At the DFT-PBEsol level, FeRh2Ni (P-6m2) (on the lattice of FeCo2Ni) (remark: doubtful) shows a spin polarization near the Fermi level of 38.34 %. At the DFT-PBEsol level, TiSn3S4Te4 (R3m) (-2.4% biaxial strain in the (0001) plane) shows an average DOS within approximately ±0.4 eV of the Fermi level of 0.441 states/eV per atom, an energy relative to the unstrained structure of 5.158 meV/atom and an average in-plane normal stress (+ tensile, − compressive) of -0.875 GPa.